According to r2SCAN with HSE06 band edges, B on O's site in cubic La2O3 (space group Ia-3) (in the growth that favours it most, with chemical potentials relative to the elements of -0.77 eV for B and -6.12 eV for O) (remark: not checked against measurements) has a formation energy with Fermi level at valence band top (charge -2) of 11.63 eV, a formation energy with Fermi level at valence band top (charge -3) of 16.38 eV and a formation energy with Fermi level in mid gap of -1.65 eV.
According to harmonic transition-state theory on optB88-vdW//rev-vdW-DF2, Ir(CH2CHCH2)3(ads) → Ir(CH2CHCH2)2(CH2CCH2)(ads) + H(ads) on Ir(111) at a NH precoverage of 3.7 nm⁻² (slab cell with a surface area of 1.61 nm²) (remark: the same calculation in rev-vdW-DF2 missed its lab check on clean surfaces' barriers; counts from the reactant's rearranged layer; the top may be too high, as its layer is in a higher form than the reactant's; the search may have missed a lower arrangement of the layer; the barrier may be too low, as DFT didn't follow the whole path; any barrier to entering the layer is left out; may be too fast, as any rise to the separated fragments isn't counted) has a log10 of the reaction probability per collision from the gas (300 °C, if the layer doesn't block it) of -1.0.